{"compound": "orthorhombic CaScGa3", "space_group": "Cmcm", "method": "r2SCAN", "colour CIELAB (L*)": 74, "colour CIELAB (a*)": 1, "colour CIELAB (b*)": 4, "colour CIELAB (C*)": 4}
{"compound": "trigonal ordered SrIn1.5Al0.5", "space_group": "P3m1", "method": "r2SCAN", "mean Bader charge (Sr) [e]": 1.31, "mean Bader charge (In) [e]": -0.79, "mean Bader charge (Al) [e]": -0.25}